Computed values

Calculations on hexagonal ThN$_6$ [P6$_3$/m] with r2SCAN, from the optical spectrum yield a plasma energy of the free electrons of 1.41 eV. With PBEsol, from the optical spectrum, we obtain for orthorhombic CaZn [Cmcm] (wavelength: 555, thickness: 10) a plasma energy of the free electrons of 4.94 eV. Calculations on Sc2GeSi2 [Pmmn] with r2SCAN, from the optical spectrum yield a plasma energy of the free electrons of 3.95 eV. Calculations on tetragonal LiCaBi$_2$I [P4/nmm] with r2SCAN+rVV10, from the optical spectrum yield a plasma energy of the free electrons of 6.14 eV. With r2SCAN, from the optical spectrum, we obtain for orthorhombic YAl [Cmcm] a plasma energy of the free electrons of 3.89 eV. Calculations on trigonal SnNb$_2$CCl$_2$ [P$\bar{3}$m1] (wavelength: 633, thickness: 10) with PBEsol, from the optical spectrum yield a plasma energy of the free electrons of 5.04 eV. Calculations on tetragonal MgAl$_2$ [I4/mmm] with r2SCAN, from the optical spectrum yield a plasma energy of the free electrons of 9.98 eV. With r2SCAN, from the optical spectrum, we obtain for hexagonal Hg$_2$Cd [P6/mmm] (wavelength: 708, thickness: 10) a plasma energy of the free electrons of 6.61 eV. Calculations on hexagonal Nb$_2$Sb$_3$S$_4$Cl [P$\bar{6}$m2] with r2SCAN, from the optical spectrum yield a plasma energy of the free electrons of 5.38 eV. With r2SCAN+rVV10, from the optical spectrum, we obtain for ZrBe5 [P6/mmm] a plasma energy of the free electrons of 3.59 eV. With r2SCAN, from the optical spectrum, we obtain for tetragonal MgSn$_2$ [I4$_1$/amd] a plasma energy of the free electrons of 6.69 eV. With r2SCAN, from the optical spectrum, we obtain for cubic Ti$_2$WAl [Fm$\bar{3}$m] (wavelength: 633, thickness: 10) a plasma energy of the free electrons of 3.58 eV. With r2SCAN, from the optical spectrum, we obtain for cubic Nb$_6$PtCu [Pm$\bar{3}$] a plasma energy of the free electrons of 3.50 eV. With r2SCAN+rVV10, from the optical spectrum, we obtain for Y2Co2I [P63/mmc] a plasma energy of the free electrons of 2.46 eV. With r2SCAN, from the optical spectrum, we obtain for monoclinic Na$_2$Zr$_5$Se$_8$ [C2/m] a plasma energy of the free electrons of 3.26 eV. Calculations on trigonal Lu$_3$H$_2$Br$_4$ [P$\bar{3}$m1] with r2SCAN+rVV10, from the optical spectrum yield a plasma energy of the free electrons of 2.66 eV.